Simulation summary

According to GGA-PBEsol, the (1 0 0) facet of samarium nickel silicide (SmNi2Si2) in I4/mmm (thickness t = 7.9 Å) has a mean NN distance of 2.384 angstrom, a separation of the film's two opposite outermost atomic planes of 6.066 angstrom and a minimum distance between any two atoms of 2.219 angstrom.

At the GGA-PBEsol level, the (100) surface of CaPdAuGa2 in P4/nmm (6.3 Å film) shows a surface energy γ of 1.08 J/m^2.

According to GGA-PBEsol, the (0 0 1) facet of Ti2Pd5 intermetallic in C2/c (thickness t = 3.5 Å) has a work function of 4.07 eV.

According to HSE06 hybrid DFT, cadmium mercury sulfide (CdHg3S4) in Pm-3m has a calculated VBM–CBM gap of 0.00 eV.